Li4CuAlSe4 (I222)
functional: r2SCANh
calculated min. direct gap: 3.48 eV
calculated density: 3.85 g/cm³
E_hull (compound itself excluded from the hull): 66 meV/atom

half-Heusler LiMgAs
functional: DFT-HSE06
calculated min. direct gap: 2.50 eV

La3AcO4Cl4 (Pmm2)
functional: DFT-HSE06
calculated min. direct gap: 5.80 eV
calculated density: 5.86 g/cm³
E_hull (compound itself excluded from the hull): 3 meV/atom

BaSrBiSbO6 (F-43m)
functional: DFT-HSE06
calculated min. direct gap: 4.08 eV

chalcopyrite magnesium germanium phosphide
functional: DFT-HSE06
calculated min. direct gap: 2.10 eV
measured: MgGeP2 (sphalerite, F-43m): band gap 2.0 eV

gadolinium oxyfluoride (Pnma)
functional: DFT-PBE
calculated min. direct gap: 3.49 eV

BeAl2S4 (Pc)
functional: DFT-HSE06
calculated min. direct gap: 4.67 eV

CaBiWO4(AsO4) (I-4)
functional: DFT-HSE06
calculated min. direct gap: 4.40 eV
calculated SOC-corrected band gap: 3.74 eV
calculated density: 6.92 g/cm³
E_hull (compound itself excluded from the hull): 18 meV/atom

KVMoCl6 (P3)
functional: DFT-HSE06
calculated min. direct gap: 2.63 eV

HfZrBr4 (P-6m2)
functional: DFT-HSE06
calculated min. direct gap: 1.73 eV

CuScTi2S6 (R-3)
functional: DFT-HSE06
calculated min. direct gap: 1.18 eV

SrCaNCl (P21/m)
functional: DFT-HSE06
calculated min. direct gap: 3.15 eV